{"formula": "Al3Sc", "sg": "Pm-3m", "case": "free-standing 1.18 nm thick (111) film, 5 atomic layers, with 3.5 N atoms/nm² adsorbed in an ordered layer on the top face", "xc": "PBEsol on rescaled r2SCAN geometries", "remark": "this method missed its lab check on elements' work functions", "work function (mean of the top and bottom faces) [eV]": 4.55}
{"formula": "monoclinic HfO2", "case": "N(i)-N(i), charge +2, at a 3-fold site of O, C1 symmetry, local vibrational mode: the highest of 4, shared by the defect's N and N", "xc": "DFT-r2SCAN", "remark": "its lab check passed, but had no case like this", "harmonic wavenumber [cm-1]": 1681, "harmonic wavenumber (¹⁵N in place of ¹⁴N at both of the defect's N) [cm-1]": 1625}
{"formula": "pristine ruthenium (0001) substrate", "case": "C atom (bonded to 3 H and N; one of 8 alike) of intact adsorbed Ta(NMe2)5, adsorption density 0.99 nm⁻²", "xc": "r2SCAN ΔSCF on r2SCAN+rVV10 geometries", "remark": "its lab check passed, but had no case like this; at best metastable, as a reacted form is lower", "core-level C 1s binding energy (from the Fermi level, calibrated to one measured line) [eV]": 285.45}
{"formula": "atomic H adsorbed on hydroxylated α-Al2O3(0001), with 5.1 terminal OH and 5.1 bridging OH per nm²", "case": "coverage 0.73 per nm²", "xc": "r2SCAN+rVV10", "shortest nonbonded distance from adsorbate H to surface Al [Å]": 2.27}
{"formula": "SiF4 on CH3-passivated amorphous SiO2 with 4.1 Si-bound CH3 groups per square nanometre", "case": "intact molecule, surface coverage 0.69 nm^-2", "xc": "r2SCAN+rVV10", "remark": "not checked against measurements; one small patch, and a learned potential made the glass", "adsorption energy (negative if bound) [eV]": -0.42}
{"formula": "amorphous InGaZnO_x (In/Ga/Zn molar ratio 4/1/1)", "case": "O atom (neighbours Zn at 1.97 Å (which has 4 O), In at 2.16 Å (5 O), In at 2.21 Å (4 O), In at 2.29 Å (6 O); 2.87 Å from the defect) at an O vacancy (charge +1; the missing O was bonded to 3 In and 2 Zn; nearest metals In at 2.4 Å, Zn at 2.4 Å, In at 2.5 Å, Zn at 2.5 Å and In at 2.6 Å)", "xc": "HSE06 on r2SCAN geometries", "remark": "not checked against measurements; a learned potential made the glass; it may ionize in a larger cell; this form is never the stable one in HSE06", "isotropic ¹⁷O hyperfine coupling [MHz]": -75.7, "principal ¹⁷O hyperfine value (smallest in size) [MHz]": -64.1, "principal ¹⁷O hyperfine value (middle in size) [MHz]": -64.3, "principal ¹⁷O hyperfine value (largest in size) [MHz]": -98.7}
{"formula": "V_O–F complex near the Si(001)/Al2O3 interface", "case": "0.2 Å into the amorphous Al2O3 from interface 1, the upper (001) face of Si against Al2O3", "xc": "HISS", "remark": "one site in one model; not checked against measurements", "binding energy (positive if bound) relative to a free F atom (charge 0 before and after) [eV]": 3.78, "binding energy (positive if bound) relative to a free F atom (Fermi level at the VBM of Si) [eV]": 4.99, "binding energy (positive if bound) relative to a free F atom (Fermi level at mid-gap of Si) [eV]": 4.29, "binding energy (positive if bound) relative to a free F atom (Fermi level at the CBM of Si) [eV]": 4.47}
{"formula": "melt-quenched amorphous InGaZnO4 (quench rate 270 K/ps)", "case": "O atom (neighbours Ga at 1.98 Å (which has 5 O), In at 2.07 Å (4 O), In at 2.08 Å (5 O); 3.18 Å from the defect) at an O vacancy (charge +2; the missing O was bonded to 2 In, 1 Ga and 1 Zn; nearest metals In at 2.3 Å, Zn at 2.5 Å, In at 3.0 Å, Ga at 3.3 Å and Ga at 3.4 Å)", "xc": "LAK on r2SCAN geometries", "remark": "such values missed their lab check; a learned potential made the glass; includes a lasting rearrangement of the glass", "quadrupole coupling C_Q of ¹⁷O [MHz]": 4.97, "field-gradient asymmetry η": 0.35}
{"formula": "Si-Si scission by HF2⁻(aq) (Si model cluster: SiH2(OH)-SiH(SiH3)2)", "case": "3 extra explicit H2O, [etchant] = 1 M, associative pathway", "xc": "ωB97M-V/SMD//B3LYP-D4", "remark": "this method missed its lab check", "Gibbs energy of the reactant complex relative to the separated reactants (25 °C) [kJ/mol]": 18.9, "Gibbs energy of the first transition state relative to the separated reactants (Si-F forms, 25 °C) [kJ/mol]": 49.7, "Gibbs energy of the first intermediate relative to the separated reactants (adduct, 25 °C) [kJ/mol]": 29.0, "Gibbs energy of the second transition state relative to the separated reactants (Si-Si breaks, 25 °C) [kJ/mol]": 39.2, "Gibbs energy of the second intermediate relative to the separated reactants (with the bond broken and a new group on the center, 25 °C) [kJ/mol]": 33.1, "Gibbs energy of the third transition state relative to the separated reactants (H transfer, 25 °C) [kJ/mol]": 36.7}
{"formula": "GaN", "sg": "P63mc", "case": "Ni on Ga's site at the threading edge (a-type) dislocation, Burgers vector 1/3⟨11-20⟩, line along [0001], glide plane (1-100), core structure: 5/7 ring, one defect per 10.4 Å of line", "xc": "DFT-r2SCAN", "remark": "this method missed its lab check in Si", "binding energy to the dislocation (positive if they attract, Fermi level 51% of the way up the gap, charge +1 at the core and 0 in the bulk) [eV]": 1.92, "binding energy to the dislocation (positive if they attract, charge 0) [eV]": 1.88}
{"formula": "hydroxylated (-111) face of monoclinic-phase ZrO2 bearing 4.5 bridging OH groups per square nanometer", "case": "surface O atom (bonded to 2 H and Zr; donating an H bond to O; 0.9 Å above the adsorbate-free surface's top heavy atom) beside reacted hexafluoroacetylacetone (enol) (split into C5HF6O2 (on Zr) and H (on O)), adsorption density 0.75 nm⁻²", "xc": "r2SCAN ΔSCF on r2SCAN+rVV10 geometries", "remark": "its lab check passed, but had no case like this; other products may be lower", "core-level O 1s binding energy (from the vacuum level of the adsorbate-free surface, calibrated to one measured line) [eV]": 538.81, "core-level O 1s binding-energy shift (relative to the substrate's own line) [eV]": 4.15, "initial-state part of the O 1s shift (relative to the substrate's own line) [eV]": 2.05, "final-state (screening) part of the O 1s shift (relative to the substrate's own line) [eV]": 2.10}
{"formula": "Pca2₁ ZrO2 with 6.25% Sr on cation sites and compensating vacancies on 3.12% of O sites, dopants filling adjacent cation planes perpendicular to the b axis in turn", "case": "Zr30Sr2O62 cell at its equilibrium lattice parameters", "xc": "DFT-HSE06", "remark": "not checked against measurements", "calculated band gap (counting any defect levels) [eV]": 5.05}